wurtzite ZnO in P6$_{3}$mc, no. 186, copper-on-zinc substitution complexed with the zinc vacancy, charge +1, spin 2, about C1 symmetry, nucleus: Cu with 4 O at 1.82 to 1.94 Å, part of the defect and with the most spin
functional: DD-PBE0 on HSE06 geometries
remark: transition-metal guests' couplings missed their lab check; the ground state is unsure; sensitive to the k-mesh; much of the isotropic part may be the PAW potential's error; the orbital term is left out, and may be large
copper-63 isotropic hyperfine parameter: -122 MHz